Calculated properties

When the reaction O-H* + HfCp(NMe2)3 → O-Hf(C5H5)(NMe2)2* + HNMe2 (HfCp(NMe2)3 = (cyclopentadienyl)tris(dimethylamido)hafnium) at a full inhibitor layer of butylphosphonic acid (bound by BuPO3H2 + OH* → PC4H10O3* + H2O; 3.3 per nm²), less one molecule per cell, on amorphous HfO2 film surface with an areal OH density of 6.7/nm² (simulation cell cross-section 1.19 nm²) is calculated with rev-vdW-DF2//r2SCAN+rVV10 (remark: not checked against measurements; from a constrained structure, not a true saddle; one patch of a glass that a learned potential made), the saddle-point energy relative to the isolated reactants is -0.72 eV, the reaction barrier from the adsorbed state is 0.33 eV and the E_TS(inhibited) − E_TS(uninhibited), each at its best site is 0.68 eV.
When an O atom (in C5O5W; bonded to C, and to Mo of the surface) of the adsorbed product of the step W(CO)6 → W(CO)5* + CO* on clean (110) surface of molybdenum (θ = 0.89 nm⁻²) is calculated with RPBE ΔSCF on r2SCAN+rVV10 geometries (remark: its lab check passed, but had no case like this; the product may have lower forms), the O 1s binding energy (referenced to the Fermi level, calibrated to one measured line) is 530.79 eV.
We ran HSE06 ΔSCF on r2SCAN geometries on an In atom (neighbours O at 2.12, 2.15, 2.16 and 2.25 Å; H at 1.86 Å; nearest metal Zn at 2.97 Å; 1.86 Å from the defect) at an O vacancy holding one H (charge +1; as H on metal; the missing O was bonded to 2 In and 1 Zn; nearest metals In at 2.0 Å, In at 2.1 Å, Zn at 2.2 Å, Zn at 3.1 Å and Ga at 3.2 Å) in amorphous InGaZnO4 of low density (5.24 g/cm³) (remark: not checked against measurements; a learned potential made the glass; without the cell's charged background, about 0.2 eV higher per unit of positive charge) and found that its E_B(In 3d) − ⟨E_B(In 3d, defect-free film)⟩ is 0.41 eV.
We ran HSE06 on r2SCAN+rVV10 geometries on antipolar orthorhombic (Pbca) Hf0.5Zr0.5O2 with Pb on 6.25% of the cation sites and compensating vacancies on 3.12% of the O sites (stress-free, one quasi-random Hf15Zr15Pb2O62 cell) (remark: not checked against measurements) and found that its highest occupied state relative to that of the ferroelectric Pca2_1 phase (anion alignment) is -0.03 eV and its ΔE_C relative to the polar Pca21 phase (aligned at the anions) is 0.10 eV.
We ran r2SCAN+rVV10 on the reaction O-H* + (O)2TaCl3* → (O)3TaCl2* + HCl (later ligand exchange; following O-H* + TaCl5 → O-TaCl4* + HCl and then O-H* + O-TaCl4* → (O)2TaCl3* + HCl; the grafted Ta is bonded to two O of the surface) on OH-covered a-SiO2 with 4.1 OH nm⁻² (periodic surface cell, 1.45 nm²) (remark: not checked against measurements; may be largely strain; one patch of a glass that a learned potential made) and found that its reaction energy including product desorption is 0.93 eV, its reaction energy with products still adsorbed is 0.65 eV and its E_des (product) is 0.28 eV.
We ran DFT-r2SCAN on an O atom (bonded to 3 In and 1 Zn at 1.91 to 2.25 Å) in a-In–Ga–Zn–O with cation ratio In:Ga:Zn = 2:2:1 (pristine structure from quench run 1) (remark: such values missed their lab check; a learned potential made the glass) and found that its ¹⁷O quadrupole coupling constant (C_Q) is -2.76 MHz and its η_Q is 0.59.
We ran transition-state theory on optB88-vdW//r2SCAN+rVV10 on the reaction [C4H10O3P]H* + MoO2Cl2 → [C4H10O3P]MoOCl2(OH)* at a full inhibitor layer of butylphosphonic acid (bound by BuPO3H2 → PC4H10O3* + ½ H2; 5.4 per nm²) on bare tungsten(110) (1.48 nm² supercell, gas pressure 10 Pa) (remark: not checked against measurements; the adsorbed precursor is ionized, so this holds only at about one per cell; with estimated vibrations) and found that its activation energy of the reaction from the adsorbed state, from the local Arrhenius slope at 400 °C is 0.87 eV, its log10 of the surface reaction rate constant relative to the adsorbed state, k in s⁻¹, T = 400 °C is 5.1 and its base-10 logarithm of the per-site forward rate in s⁻¹ at 400 °C, assuming no reverse reaction is 0.2.
When Al(CH3)2 on Ru(10-11) is calculated with optB88-vdW//rev-vdW-DF2 (remark: the same calculation in rev-vdW-DF2 missed its lab check; some starts fell apart, so it may be short-lived), the formation energy w.r.t. Al(s) + CH4(g) + H2(g) is -0.87 eV.
We ran transition-state theory on r2SCAN+rVV10 on MoO2Cl2 adsorbed on a full inhibitor layer of butanethiol (bound by BuSH + OH* → C4H9S* + H2O; 4.1 per nm²) on amorphous MoO3, OH coverage 4.1 nm⁻² (native MoOx model) (1.46 nm² supercell, gas pressure 10 Pa) (remark: not checked against measurements; one patch of a glass that a learned potential made; with estimated vibrations) and found that its common logarithm of the fraction of sites occupied by the intact molecule at equilibrium at 400 °C, disregarding reactions is -8.8.
When the reaction RhCp(CO)2* + O* → RhCp(CO)* + CO2* on Rh(111) is calculated with harmonic transition-state theory on r2SCAN+rVV10//rev-vdW-DF2 (remark: the same calculation in rev-vdW-DF2 missed its lab check on barriers; a lower path, on which other bonds change too, may exist; the slab's lower magnetic state isn't used), the log10 of the forward rate constant in site⁻¹ s⁻¹ at 200 °C and unit coverages is -2.0, the log10 of the forward rate constant in site⁻¹ s⁻¹ at 300 °C and unit coverages is 0.6, the log10 of the forward rate constant in site⁻¹ s⁻¹ at 400 °C and unit coverages is 2.4 and the log10 of the reverse rate constant in s⁻¹ at 300 °C, per site at unit coverages is 2.1.
We ran HSE06//r2SCAN+rVV10 on Si(111) with a full top-site H termination (one H per top Si atom) after adsorbing 3.5 H per nm² (1.15 nm^2 surface supercell) (remark: a rebuilt layer, which a real surface needn't reach; r2SCAN+rVV10 missed its lab check on level shifts) and found that its E_vac(modified) − E_vac(unmodified), each relative to the potential deep in the slab is 0.14 eV.
We ran r2SCAN+rVV10 on AlMe2(OiPr) adsorbed on fluorinated β-Ga2O3(010), with 2.9 terminal F and 8.7 bridging F per nm² (adsorbed without dissociation, 0.73/nm²) (remark: the surface is metastable, as it has a lower form; at best metastable, as a reacted form is lower in r2SCAN+rVV10; a bond of the surface opens) and found that its net charge of the adsorbed species by Bader partitioning is 0.31 e and its adsorption-induced change in vacuum level, ΔE_vac is -0.83 eV.
We ran B2GP-PLYP-D3(BJ)//ωB97X-D3(BJ) on H atom loss from gaseous NH3 to form NH2 (remark: not checked against measurements) and found that its 0 K bond dissociation energy is 4.45 eV.
We ran r2SCAN-D4//ωB97X-D3(BJ) on the gas-phase reaction e + SiH(NSi2H6) → Si(NSi2H6) + H⁺ + 2e (remark: not checked against measurements) and found that its 0 K thermochemical threshold energy is 16.66 eV.
When an isolated pair of neutral In and Ir atoms (lowest electronic state found, spin-unrestricted) is calculated with scalar-relativistic r2SCAN, the N↑ − N↓ at 1.8 Å separation is 2, the N↑ − N↓ at 2 Å separation is 2, the N↑ − N↓ at 2.2 Å separation is 2 and the N↑ − N↓ at 2.4 Å separation is 2.
When an O atom (neighbours Ga at 1.83 Å (which has 4 O), In at 2.07 Å (4 O), In at 2.13 Å (6 O)) in amorphous In-Ga mixed oxide with a molar In-to-Ga ratio of 1:2 (pristine structure from quench run 1) is calculated with DFT-r2SCAN (remark: not checked against measurements; a learned potential made the glass), the initial-state oxygen 1s core-electron binding energy minus its mean value in the film without defects is 0.28 eV.
We ran r2SCAN ΔSCF on r2SCAN+rVV10 geometries on a C atom (bonded to 3 H and Si; one of 3 alike) of intact adsorbed SiMe3(NMe2) on clean (100) surface of germanium with p(2×2) ordering of buckled dimers (θ = 0.78 nm⁻²) (remark: its lab check passed, but had no case like this) and found that its binding energy E_b of the carbon 1s level with respect to the vacuum level of the surface without adsorbates (calibrated to one measured line) is 289.49 eV.
We ran HSE06-D3(BJ)//r2SCAN+rVV10 on the reaction O-H* + Al(OiPr)3 → O-Al(OiPr)2* + iPrOH (first ligand exchange) on hydroxyl-terminated α-Al2O3(0001), 15.3 bridging OH per nm² (periodic surface cell, 1.37 nm²) (remark: not checked against measurements) and found that its adsorption energy before reaction (negative if bound) is -3.17 eV and its reaction energy at the most stable site found, from separated reactants to separated products is -2.25 eV.
We ran detailed balance with unit sticking on r2SCAN+rVV10//rev-vdW-DF2 on TaI3/TaSi2(10-12) (Si-terminated) (remark: the same calculation in rev-vdW-DF2 missed its lab check on binding energies; the surface itself rearranges) and found that its log10(k_d/s⁻¹) for desorption at 200 °C is -35.5, its log10(k_d/s⁻¹) for desorption at 300 °C is -26.1 and its log10(k_d/s⁻¹) for desorption at 400 °C is -19.4.
When Zn in an interstitial position in zinc-blende SiGe (ordered compound, not a random alloy, M_tot(q = +2) = 0 μB, M_tot(q = +1) = 1 μB) is calculated with HSE06 + one-dimensional multiphonon theory (remark: other routes probably dominate; such values missed their lab check badly, and real capture can be far faster), the hole capture cross section by direct multiphonon emission at 300 K for the defect in charge state +1 is 1.3e-20 cm², the hole capture cross section by direct multiphonon emission at 150 K for the defect in charge state +1 is 1.9e-21 cm², the hole capture cross section by direct multiphonon emission at 450 K for the defect in charge state +1 is 4.7e-20 cm², the C_p (300 K, direct multiphonon capture, defect charge q = +1 before capture) is 2.3e-13 cm³/s and the activation energy of the hole capture cross section near 300 K for charge state +1 is 0.08 eV.
We ran r2SCAN+rVV10 on Ca (single atom) / free-standing pristine 1L 1T-HfS2 (landing site, 48 atoms in the sheet supercell) (remark: the spin state depends on the k-mesh) and found that its absolute HOMO level on the vacuum scale, atom side is -3.97 eV and its LUMO energy relative to the vacuum level on the atom's side is -3.88 eV.
We ran DFT-HSE06 on a Si antisite on the N site in beta-trisilicon tetranitride (charge 0, spin 1/2, on the N site with 3 Si at a mean 1.73 Å, about C3h symmetry, nucleus: N with 3 Si at 1.76 Å, 2.83 Å from the atom with the most spin, mean of 2 alike) (remark: this charge is never the stable one) and found that its nitrogen-14 hyperfine interaction tensor eigenvalue closest to zero is 17.6 MHz, its intermediate-magnitude principal value of the ¹⁴N hyperfine tensor is 17.6 MHz, its largest-magnitude principal component of the nitrogen-14 hyperfine interaction is 31.2 MHz and its part of the ¹⁴N hyperfine constant a_iso due to core-electron spin polarization is -4.24 MHz.
When interstitial H next to interstitial H in zinc-blende GaAs [F-43m] (charge 0, Cs but nearly D2d symmetry, local vibrational mode: the 2nd highest of 4, mainly a rattling of the whole H2 molecule) is calculated with DFT-r2SCAN, the isotope shift of the harmonic frequency on replacing both H atoms of the defect with D is -205.9 cm-1 and the harmonic isotopic frequency ratio ω_H/ω_D (D substituted at both H sites of the defect) is 1.407.
When the aqueous cleavage of the Si-O bond of Si(OSiH3)2(OCH3)-OSiH3 (a cluster model of SiO2) by HF2⁻ (3 further explicit waters, etchant at 1 mol/L, associative path) is calculated with B3LYP-D4/C-PCM (remark: this method missed its lab check), the free-energy increase ΔG at 25 °C between the two states identified by ωB97M-V as setting the barrier is 72.0 kJ/mol.